DFT results

- uncovered (111) face of copper, intact adsorbed 3-hexyne, at a coverage of 0.67/nm²: r2SCAN on r2SCAN+rVV10 geometries post-adsorption work function φ 4.27 eV
- pristine TiN(100), adsorbed product of the step SiH2(NEt2)2 → SiH2(NEt2)* + NEt2*, at a coverage of 0.86/nm²: r2SCAN on r2SCAN+rVV10 geometries (remark: the program warned about the relaxation's electronic state; the product may have lower forms) post-adsorption work function φ 2.35 eV